First-principles data

compound & space group & case & functional & remark & result \\
\hline
β-Si$_{3}$N$_{4}$(0001) with 6.0 NH$_{2}$/nm² and 6.0 NH/nm² & - & band of the twist of NH2 bonded to Hf and Si (mixed with the rock of NH2 bonded to Hf and Si; the lower in wavenumber of 2 such; one mode per cell) at the reacting site before the step N-H* + N-Hf(NH2)3* → (N)2Hf(NH2)2* + NH3 (earlier: HfCl4 binds at N-H and loses Cl as HCl, then NH3 replaces the grafted group's Cl with NH2, releasing HCl (three times)), lateral cell size 1.5 nm² & rev-vdW-DF2 & such values missed their lab check in r2SCAN+rVV10 & vibrational frequency in the harmonic approximation 887 cm⁻¹ \\
2H-tungsten(IV) sulfide & - & carbon-for-sulfur substitution next to a carbon-for-sulfur substitution (C$_{S}$–C$_{S}$), 2H polytype, at the measured lattice, charge -2, D3h symmetry, local vibrational mode: the 2nd highest of 5, shared by the defect's C and C, 2-fold degenerate & PBEsol & - & vibrational frequency in the harmonic approximation 714 cm⁻¹ \\
cubic yttrium sesquioxide & Ia$\bar{3}$ & hafnium-for-yttrium substitution next to a silicon-for-yttrium substitution (Hf$_{Y}$–Si$_{Y}$), charge -2, C1 symmetry, further mode above the host's phonon bands: the 2nd highest of 2, largest on an O with 3 Y as neighbours & r²SCAN & - & vibrational frequency in the harmonic approximation 644 cm⁻¹ \\
amorphous SiO2 with 4.1 OH per nm² & - & band of the wag of CH2 bonded to two C (mixed with the C-C stretch of CH bonded to two C and Ru; bend of CH bonded to two C and Ru; one mode per cell) at the reacting site before the step O-H* + O-Ru(EtCp)* → (O)2Ru* + EtCpH (earlier: Ru(EtCp)(dmpd) binds at O-H and loses dmpd as Hdmpd; dmpd = 2,4-dimethylpentadienyl), 1.5 nm² cell & PBEsol & such values missed their lab check in r2SCAN+rVV10; one small patch, and a learned potential made the glass & vibrational frequency in the harmonic approximation 1293 cm⁻¹ \\
hexagonal lanthanum sesquioxide & P$\bar{3}$m1 & aluminum-for-lanthanum substitution next to an yttrium-for-lanthanum substitution (Al$_{La}$–Y$_{La}$), charge 0, C1 but nearly Cs symmetry, local vibrational mode: the 2nd highest of 4, mostly of atoms other than the defect's Al & PBEsol at r2SCAN's lattice & its lab check passed, but had no case like this & vibrational frequency in the harmonic approximation 657 cm⁻¹ \\
bare Mo(110) surface & - & band of the symmetric stretch of H bonded to Mo and Si (mixed with the antisymmetric stretch of H bonded to Mo and Si; 2 modes per cell) at the reacting site after the step SiH2Cl2 → SiH2Cl* + Cl*, lateral cell size 1.1 nm² & rev-vdW-DF2 & such values missed their lab check in r2SCAN+rVV10; the product may have lower forms & intensity-weighted mean harmonic frequency 1486 cm⁻¹ \\
beta-gallium sesquioxide & C2/m & beryllium-for-gallium substitution next to a titanium-for-gallium substitution (Be$_{Ga}$–Ti$_{Ga}$), charge 0, at a 4-fold site of Ga and a 6-fold site of Ga, C1 symmetry, local vibrational mode: the only one & RPBE at r2SCAN's lattice & its lab check passed, but had no case like this; may lie within the host's longitudinal optical band & vibrational frequency in the harmonic approximation 816 cm⁻¹ \\
(NH$_{2}$ + H)/Si(100)-(2×1) with one pair on every dimer and all pairs oriented alike along the row & - & band of the rock of CH3 bonded to N (mixed with the rock of CH3 bonded to C; the lower in wavenumber of 2 such; 6 modes per cell) at the reacting site after the step N-H* + Hf(NEtMe)4 → N-Hf(NEtMe)3* + HNEtMe, lateral cell size 1.2 nm² & PBEsol & the product may have lower forms & intensity-weighted mean harmonic frequency 1067 cm⁻¹ \\
bare Ir(111) surface & - & band of the rock of CH3 bonded to Si (the highest in wavenumber of 3 such; one mode per cell) at the reacting site after the step SiMe3* → SiMe2* + Me* (earlier: SiMe3(NMe2) dissociates at its bond to NMe2), lateral cell size 1.0 nm² & rev-vdW-DF2 & such values missed their lab check in r2SCAN+rVV10; the product may have lower forms & vibrational frequency in the harmonic approximation 831 cm⁻¹ \\
wurtzite beryllium monoxide & - & boron-for-beryllium substitution next to hydrogen in an interstitial position (B$_{Be}$–H$_{i}$), charge 0, Cs symmetry, local vibrational mode: the highest of 3, mainly a stretch of B-H & RPBE at r2SCAN's lattice & - & vibrational frequency in the harmonic approximation 2914 cm⁻¹ \\
amorphous InGaZnO$_{4}$ surface model (OH coverage = 6.9 nm⁻²) & - & band of the bend of OH bonded to two Zn (one mode per cell) at the reacting site before the step O-H* + HfCl4 → O-HfCl3* + HCl, lateral cell size 1.2 nm² & r2SCAN+rVV10 & such values missed their lab check in r2SCAN+rVV10; one small patch, and a learned potential made the glass & vibrational frequency in the harmonic approximation 766 cm⁻¹; harmonic wavenumber after deuteration (H → D) 567 cm⁻¹ \\
bare InP(110) & - & band of the rock of CH3 bonded to Si (mixed with the antisymmetric Si-C stretch of CH3 bonded to Si; the 3rd highest in wavenumber of 4 such; 2 modes per cell) at the reacting site after the step SiMe3(NMe2) → SiMe3* + NMe2*, 1.5 nm² cell & r2SCAN+rVV10 & the product may have lower forms & intensity-weighted mean harmonic frequency 754 cm⁻¹ \\
zinc-blende ZnS(110) slab bearing two intact H$_{2}$S, one SH and one H for every three surface Zn atoms & - & band of the bend of SH bonded to Zn (one mode per cell) at the reacting site before the step S-H* + MoO2Cl2 → S-MoO2Cl* + HCl, lateral cell size 1.2 nm² & PBEsol & - & vibrational frequency in the harmonic approximation 547 cm⁻¹ \\
zinc-blende GaAs & F-43m & B on Ga's site next to a vacancy of As, charge +1, Cs symmetry, local vibrational mode: the 3rd highest of 3 & RPBE at r2SCAN's lattice & - & harmonic mode frequency ω (64-site supercell, Brillouin zone sampled at one point) 336 cm⁻¹ \\
HfO2 & Pca21 & N on O's site next to Sc on Hf's site, charge +3, at a 3-fold site of O, C1 symmetry, local vibrational mode: the 2nd highest of 2, an asymmetric O-N-O stretch & HSE06 at r2SCAN's lattice & its lab check passed, but had no case like this & vibrational frequency in the harmonic approximation 1023 cm⁻¹ \\
4H-SiC & P63mc & As on Si's site next to interstitial N, 4H polytype, charge +1, C1 symmetry, local vibrational mode: the 4th highest of 4, in a phonon gap & r²SCAN & its lab check passed, but had no case like this & vibrational frequency in the harmonic approximation 666 cm⁻¹; harmonic wavenumber after ¹⁴N → ¹⁵N isotopic substitution at the defect N atom 662 cm⁻¹ \\